Within LAK, a neutral H interstitial in Ti2CSn MAX phase (P63/mmc) (32-atom cell, from the pure elements) (remark: doubtful: it includes the strain energy of another functional's geometry) is found to have a defect formation energy of 0.8 eV.
A neutral Pt interstitial in PtCuAl3 (P-3m1) (30-atom cell, from the pure elements) was studied in DFT (PBE), where its defect formation energy equals -1.7 eV.
Within DFT (PBE), a neutral iridium antisite on the aluminum site in CsCl-type AlIr (in the aluminum-rich limit, using a cell of 32 atoms) (remark: doubtful) is found to have a defect formation energy of 5.6 eV.
A neutral N vacancy (site 2 of 6) in InGa5N6 (P3m1) (36-atom cell, from the pure elements) was studied in SevenNet-l3i5 (machine-learned potential), where its defect formation energy equals 4.3 eV.
Within MACE-MPA-0 (machine-learned potential), a neutral O vacancy (next to 3 Al and 1 Cu) in Cu2GaAlO4 (C2/m) (under +2.4% of biaxial strain in the (10-10) plane, 32-atom cell, from the pure elements) is found to have a defect formation energy of 6.0 eV.
A neutral vacant germanium site (next to 3 Ge and 1 Si) in SiGe (P21/m) (in-plane biaxial strain of +2%, (001) orientation (pseudocubic {110}), 64-atom simulation cell, Ge-rich growth conditions) was studied in r2SCAN meta-GGA (remark: doubtful: it includes the strain energy of another functional's geometry), where its defect formation energy equals 3.6 eV.
Within r2SCAN meta-GGA, a neutral H interstitial in CsAgO (I4/mmm) (36-atom cell, from the pure elements) is found to have a defect formation energy of 1.0 eV.
A neutral vacant sulfur site (next to 3 Ti) in NbTiS4 (P-6m2) (24-atom supercell, elemental reference states) was studied in DFT-LDA (remark: doubtful: it includes the strain energy of another functional's geometry), where its defect formation energy equals 1.4 eV.
A neutral Ti vacancy (site 2 of 3) in HfTi5N6 (C2/m) (24-atom cell, from the pure elements) was studied in vdW-DF-C09 (remark: doubtful: it includes the strain energy of another functional's geometry), where its defect formation energy equals 4.2 eV.
Within PET-OMat-S (machine-learned potential), a neutral aluminum interstitial in GaAl7N6P2 (P1) (32-atom supercell, elemental reference states) is found to have a defect formation energy of 2.4 eV.
A neutral platinum interstitial in PtSSe (P-3m1) (24-atom supercell, elemental reference states) was studied in PET-OMAD-S (machine-learned potential) (remark: doubtful: it includes the strain energy of another functional's geometry), where its defect formation energy equals 1.9 eV.
Within AM05, a neutral Se vacancy in a sheet of Ga2SeS (48-atom cell, from the pure elements) (remark: doubtful: it includes the strain energy of another functional's geometry) is found to have a defect formation energy of 2.3 eV.
A neutral lithium antisite on the sodium site in Na4Li2MnCl8 (I4/mmm) (30-atom supercell, elemental reference states) was studied in r2SCAN meta-GGA (remark: doubtful: it includes the strain energy of another functional's geometry), where its defect formation energy equals 0.2 eV.
A neutral chlorine interstitial in TlCl (Fm-3m) (in the chlorine-rich limit, using a cell of 32 atoms) was studied in SevenNet-l3i5 (machine-learned potential), where its defect formation energy equals -0.2 eV.
A neutral vacant tantalum site in TaWMo (I4mm) (27-atom supercell, elemental reference states) was studied in DFT (PBEsol), where its defect formation energy equals 5.0 eV.
A neutral vacant nitrogen site (next to 6 In) in ScInN2 (R-3m) (32-atom supercell, elemental reference states) was studied in PET-OMAD-S+D3(BJ) (machine-learned potential), where its defect formation energy equals 1.5 eV.
Within DFT-LDA, neutral copper at an interstitial site in TaMoSe4 (P-6m2) (24-atom supercell, elemental reference states) (remark: doubtful: it includes the strain energy of another functional's geometry) is found to have a defect formation energy of 0.1 eV.
Within rev-vdW-DF2, a neutral vacant iodine site (site 2 of 2) in Ge3Br2I4 (P-3m1) (36-atom supercell, elemental reference states) is found to have a defect formation energy of 2.6 eV.
Neutral oxygen at an interstitial site in KNa4Cl5 (C2/m) (30-atom supercell, elemental reference states) was studied in MACE-MPA-0 (machine-learned potential), where its defect formation energy equals 0.9 eV.
A neutral magnesium antisite on the tin site in MgCu4Sn (F-43m) (24-atom supercell, elemental reference states) was studied in r2SCAN meta-GGA, where its defect formation energy equals 0.1 eV.
Within DFT (PBE), a neutral Sb vacancy in TaCoSb (F-43m) (24-atom cell, from the pure elements) is found to have a defect formation energy of 0.8 eV.
A neutral vacant oxygen site (site 6 of 6) in Hf3ZrO8 (Pmm2) (24-atom supercell, elemental reference states) was studied in DFT (PBE), where its defect formation energy equals 6.1 eV.
A neutral Si vacancy (site 1 of 3) in GeSi5 (I-4m2) (30-atom cell, Ge-rich) was studied in RPBE (remark: doubtful: it includes the strain energy of another functional's geometry), where its defect formation energy equals 3.3 eV.
A neutral phosphorus antisite on the arsenic site (site 2 of 2) in In6P3As2Sb (P1) (24-atom supercell, elemental reference states) was studied in revTPSS (remark: doubtful: it includes the strain energy of another functional's geometry), where its defect formation energy equals 0.1 eV.